Calculated properties

Calculations on interstitial hydrogen in amorphous indium gallium tin oxide (In:Ga:Sn = 4:1:1) (charge +1, as a hydroxyl whose O is bonded to In at 2.22 Å, In at 2.25 Å, In at 2.37 Å, with the next O 2.08 Å from H) with r²SCAN (remark: a learned potential made the glass; this method's wavenumbers just missed their lab check) yield a calculated harmonic O-H stretch frequency of 3534 cm⁻¹, a length of the O–H bond of 0.978 angstrom and a Q_B(H) of 0.62 e.